MEAM (force field) run on Ni3Co4Fe (P3m1), +3.6% shear strain between [11-20] and [1-100] finished: energy difference ΔE with respect to the unstrained lattice = 3.945 meV per atom, shear component of the stress tensor = 3.164 GPa
CHGNet 0.3.0+D3(BJ) (machine-learned potential) run on GeSiO4 (P63), -3% biaxial strain in the (0001) plane, other dimensions held finished: energy difference ΔE with respect to the unstrained lattice = 8.103 meV per atom, ⟨σ∥⟩ (tension positive) = -2.975 GPa
PET-OMat-S (machine-learned potential) run on ScInN2 (R-3m), -3.6% biaxial strain in the (0001) plane finished: energy difference ΔE with respect to the unstrained lattice = 42.13 meV per atom, ⟨σ∥⟩ (tension positive) = -16.18 GPa
PBE+D3(BJ) run on Sn3MgO4 (Cm), +2.4% uniaxial strain along [001], other dimensions held finished: energy difference ΔE with respect to the unstrained lattice = 1.949 meV per atom, σ (uniaxial, tension positive) = 1.528 GPa
MACE-MPA-0+D3(BJ) (machine-learned potential) run on cubic LaAlO3, +3% uniaxial strain along [110] finished: energy difference ΔE with respect to the unstrained lattice = 9.717 meV per atom, σ (uniaxial, tension positive) = 9.397 GPa
PET-OMat-S+D3(BJ) (machine-learned potential) run on AlB5N6 (P-62m), -4.5% uniaxial strain along [1-100] finished: energy difference ΔE with respect to the unstrained lattice = 42.12 meV per atom, σ (uniaxial, tension positive) = -32.98 GPa
SevenNet-l3i5 (machine-learned potential) run on Ga4Cu4NiIr (P4mm), -1.5% uniaxial strain along [001] finished: energy difference ΔE with respect to the unstrained lattice = 0.758 meV per atom, σ (uniaxial, tension positive) = -1.276 GPa
PET-OMAD-S+D3(BJ) (machine-learned potential) run on HfZrSnS6 (P3m1), +2% biaxial strain in the (0001) plane, other dimensions held finished: energy difference ΔE with respect to the unstrained lattice = 8.510 meV per atom, ⟨σ∥⟩ (tension positive) = 3.200 GPa
PBEsol run on SnZnO3 (C2/m), -2% uniaxial strain along [010] finished: energy difference ΔE with respect to the unstrained lattice = 3.625 meV per atom, σ (uniaxial, tension positive) = -4.609 GPa
PET-OMAD-S+D3(BJ) (machine-learned potential) run on alpha-CsCl, +1.5% biaxial strain in the (110) plane, other dimensions held finished: energy difference ΔE with respect to the unstrained lattice = 2.198 meV per atom, ⟨σ∥⟩ (tension positive) = 0.706 GPa
MACE-MPA-0 (machine-learned potential) run on PtPdSi2 (Pmc21), +3.6% biaxial strain in the (010) plane finished: energy difference ΔE with respect to the unstrained lattice = 24.03 meV per atom, ⟨σ∥⟩ (tension positive) = 6.683 GPa
PET-MAD-S 1.6 (machine-learned potential) run on Ga4Al2N3As3 (P3m1), -1% biaxial strain in the (0001) plane finished: energy difference ΔE with respect to the unstrained lattice = 1.795 meV per atom, ⟨σ∥⟩ (tension positive) = -1.784 GPa
PBEsol run on GeSiC2 (P3m1), +2% biaxial strain in the (0001) plane, other dimensions held finished: energy difference ΔE with respect to the unstrained lattice = 14.32 meV per atom, ⟨σ∥⟩ (tension positive) = 10.10 GPa
PET-MAD-S 1.6 (machine-learned potential) run on TiZrHfN3 (P3m1), +3% biaxial strain in the (0001) plane finished: energy difference ΔE with respect to the unstrained lattice = 23.14 meV per atom, ⟨σ∥⟩ (tension positive) = 10.96 GPa
PBE run on Ga5P2Bi3 (Imm2), -4.5% biaxial strain in the (100) plane finished: energy difference ΔE with respect to the unstrained lattice = 35.45 meV per atom, ⟨σ∥⟩ (tension positive) = -4.455 GPa
r2SCAN run on paraelectric TaLiO3, +3% biaxial strain in the (0001) plane (remark: doubtful: two programs disagree under PBEsol) finished: energy difference ΔE with respect to the unstrained lattice = 16.25 meV per atom
PBE run on LaOBiS2, 2D sheet, +1% biaxial strain in its plane finished: energy difference ΔE with respect to the unstrained lattice = 1.970 meV per atom, mean in-plane 2D stress (positive = tensile) = 2.103 N/m
PET-OMat-S (machine-learned potential) run on MgZnO2 (P3m1), -1% biaxial strain in the (0001) plane finished: energy difference ΔE with respect to the unstrained lattice = 1.560 meV per atom, ⟨σ∥⟩ (tension positive) = -2.038 GPa
LAK run on β-PbF2, -3% biaxial strain in the (111) plane finished: energy difference ΔE with respect to the unstrained lattice = 11.54 meV per atom, ⟨σ∥⟩ (tension positive) = -3.233 GPa
PET-OMat-S (machine-learned potential) run on Al4Cu3NiTi4 (Pm), +0.75% biaxial strain in the (001) plane finished: energy difference ΔE with respect to the unstrained lattice = 1.252 meV per atom, ⟨σ∥⟩ (tension positive) = 1.793 GPa
r2SCAN run on Cd2ZnSSe2 (Cm), -2% biaxial strain in the (100) plane finished: energy difference ΔE with respect to the unstrained lattice = 5.256 meV per atom, ⟨σ∥⟩ (tension positive) = -1.549 GPa
LDA run on Al4TeSe2S (P3m1), -1.5% biaxial strain in the (0001) plane finished: energy difference ΔE with respect to the unstrained lattice = 4.044 meV per atom, ⟨σ∥⟩ (tension positive) = -1.818 GPa
PET-OMat-S (machine-learned potential) run on B11 CuTi, -1% biaxial strain in the (100) plane finished: energy difference ΔE with respect to the unstrained lattice = 1.102 meV per atom, ⟨σ∥⟩ (tension positive) = -1.308 GPa
PET-OMat-S (machine-learned potential) run on Sn2Cu3Au3 (Amm2), -3% uniaxial strain along [010] finished: energy difference ΔE with respect to the unstrained lattice = 1.991 meV per atom, σ (uniaxial, tension positive) = -1.091 GPa